compound & space group & functional & mean atomic volume [Å3/atom] \\
\hline
Mg2CrBi & P4mm & r2SCAN+rVV10 & 21.6 \\
AgCrVSe4 & Imma & r2SCAN+rVV10 & 21.4 \\
CaPtGa₂O₅ & Pnma, orthorhombic & r²SCAN & 12.1 \\
PrZn₃WN₅ & P2₁3, cubic & r²SCAN & 16.5 \\
Y3Fe7Os2 & R-3m & r²SCAN & 16.3 \\
WNiRu & Amm2 & r²SCAN & 13.2 \\
Sr2CuNiCoFeN4 & P1 & r²SCAN & 13.8 \\
NiCo₃S₄ & P1, triclinic & r2SCAN+rVV10 & 13.7 \\
GaSi2 & P-3m1 & r²SCAN & 18.0 \\
TiGe₃ & I4/mmm, tetragonal & r²SCAN & 16.9 \\
Fe2Al2Si3 & P63/mmc & r²SCAN & 12.6 \\
Bi₂TeSe₆ & C2, monoclinic & r2SCAN+rVV10 & 28.3 \\
Ni10Ge3O16 & R-3m & r2SCAN+U & 9.8 \\
Cs₃PrN₂ & C2/m, monoclinic & r²SCAN & 64.5 \\
Hf3P4 & Pm & r2SCAN+rVV10 & 17.3 \\
Ti4ON4 & I4/m & r²SCAN & 10.0 \\
SrCa3Cr4O8 & P4/mmm & r2SCAN+U & 12.5 \\
Cu₂Ga₅O₂N & Cmm2, orthorhombic & r²SCAN & 13.3 \\
Mg2HfZrO6 & R3 & r²SCAN & 11.5 \\
NiZrWN₄ & P2/c, monoclinic & r²SCAN & 12.2 \\
WO3(N2O4) & P21 & r2SCAN+rVV10 & 13.0 \\
Cu₂Sn₂O₅ & P4/mmm, tetragonal & r2SCAN+rVV10 & 14.6 \\
MnCoAsF & P4mm, tetragonal & r2SCAN+rVV10 & 13.6 \\
Th₄CoPd₁₄In & C2/m, monoclinic & r²SCAN & 17.8 \\